DFT results

Q: What does r2SCAN+U give for Cr2O3 [Pn-3m]?
A: The net moment is 0.0 μB per atom.

Task: estimate the DFT-r2SCAN result for NaFeF3 [Cmcm].
Answer: net moment 0.0 μB per atom

Q: What does HSEsol give for ZnBeSe₂ [I-42d]?
A: The net moment is 0.0 μB per atom.

Q: What does DFT-r2SCAN give for KBC2N4 [I-42d]?
A: The net moment is 0.0 μB per atom.

Task: estimate the r2SCAN+rVV10 result for LiSrP [P6₃/mmc].
Answer: net moment 0.0 μB per atom

Q: What does DFT-r2SCAN give for β′-MgAg?
A: The net moment is 0.0 μB per atom.

Q: What does DFT-r2SCAN give for YHg [Pm-3m]?
A: The net moment is 0.0 μB per atom.

Q: What does DFT-r2SCAN give for strontium tungstate (SrWO₄) [I4₁/amd]?
A: The net moment is 0.0 μB per atom.

Q: What does PBE+U give for La3Mn2Fe3O12 [R3] (remark: the magnetic order is undecided)?
A: The net moment is 0.1 μB per atom.

Q: What does r2SCAN+rVV10 give for NbI4 [P21/c]?
A: The net moment is 0.0 μB per atom.

Q: What does DFT-r2SCAN give for cesium perchlorate (CsClO₄) [P2₁/m]?
A: The net moment is 0.0 μB per atom.

Q: What does DFT-r2SCAN give for Cu3Cd4ThO12 [Im-3]?
A: The net moment is 0.0 μB per atom.

Q: What does DFT-PBE give for RhPS [R3]?
A: The net moment is 0.0 μB per atom.

Q: What does optB86b-vdW give for bismuth trioxide (Bi₂O₃) [Cmc2₁]?
A: The net moment is 0.0 μB per atom.

Q: What does DFT-r2SCAN give for Li₂RhAs [F-43m]?
A: The net moment is 0.0 μB per atom.

Task: estimate the DFT-r2SCAN result for PaOs [Pm-3m].
Answer: net moment 0.0 μB per atom

Task: estimate the r2SCAN+U result for Cu₂MnF₆ [P2₁/c] (remark: the magnetic order is undecided).
Answer: net moment 0.3 μB per atom

Q: What does DFT-PBE give for RbCrF₃ [I4/mcm]?
A: The net moment is 0.0 μB per atom.

Task: estimate the DFT-PBE result for GdCo₂Si₂ [I4/mmm].
Answer: net moment 0.0 μB per atom

Q: What does r2SCANh give for Li₄WO₅ [P-1]?
A: The net moment is 0.0 μB per atom.

Q: What does DFT-r2SCAN give for Dy₈Ge₅C₂ [I-4] (remark: 4f moments left out)?
A: The net moment is 0.0 μB per atom.

Task: estimate the r2SCAN+U result for KCuFeF₆ [P4/nmm].
Answer: net moment 0.0 μB per atom

Task: estimate the DFT-r2SCAN result for CsNa₂BP₂ [I4/mmm].
Answer: net moment 0.0 μB per atom

Task: estimate the r2SCANh result for La₅Lu₃Hf₈O₂₈ [R32].
Answer: net moment 0.0 μB per atom

Task: estimate the DFT-r2SCAN result for ordered Sr₀.₅Ca₀.₅Ga₂ [P-6m2].
Answer: net moment 0.0 μB per atom

Q: What does DFT-PBE give for mercury oxide (HgO) [Pnma]?
A: The net moment is 0.0 μB per atom.

Q: What does DFT-PBE give for ZrBeB [P-6m2]?
A: The net moment is 0.0 μB per atom.

Task: estimate the r2SCAN+rVV10 result for ArFeF4 [P21/c].
Answer: net moment 0.0 μB per atom

Task: estimate the DFT-r2SCAN result for ordered P₂Se₀.₅S₂.₅ [C222₁].
Answer: net moment 0.0 μB per atom

Task: estimate the DFT-r2SCAN result for CaEuPt2 [Cmcm].
Answer: net moment 0.0 μB per atom

Q: What does r2SCAN+rVV10 give for mercuric sulfide (HgS) [Pnma]?
A: The net moment is 0.0 μB per atom.

Q: What does DFT-r2SCAN give for NaAg₂CuF₆ [P2₁]?
A: The net moment is 0.0 μB per atom.